DFT (LDA) predicts that a charge-neutral 180° domain wall in single-layer PbGeS2 of the SnS type, Ge and S above and Pb and S below (walls begun at an upper-metal row, 6 cells per period with two walls) (remark: not checked against measurements; the wall may be at a saddle, and functionals differ widely) has a domain-wall energy per unit length (negative when stripes are favoured) of 42.97 meV/Å and a maximum polar displacement between domain walls normalized to the single-domain value of 1.13.